Calculated properties

interstitial oxygen near the 4H-SiC(1$\bar{1}$00)/SiO$_{2}$ interface, d = 0.0 Å into 4H-SiC (interface 2), q = +1: 1 C + 1 Si bonded, q = -2: 2 Si bonded | TASK (remark: one site in one model; the defect moves or rebonds away from this site; the same calculation in HSE06 missed its lab check) | defect level (0/-2) above E$_{V}$ of 4H-SiC 2.21 eV